Simulation summary

1. rhombohedral indium(III) iodate (R-3), no spin: r²SCAN energy of formation -0.60 eV per atom
2. triclinic Ag2F5H3I4Rb4 (P1): r²SCAN+rVV10 energy of formation -1.70 eV per atom
3. cubic Cd26FRbS26 (Fm-3m): r²SCANh energy of formation -0.79 eV per atom
4. SnGe15Si8 (P-42m): r²SCAN energy of formation 0.03 eV per atom